DFT results

Zr6FeAu2 in P-62m; DFT-r2SCAN; ε_2^inter(0.5 eV): 95; ε_2^inter(0.75 eV): 75; ε_2^inter(1 eV): 42; ε_2^inter(1.25 eV): 31; ε_2^inter(1.5 eV): 25; ε_2^inter(2 eV): 19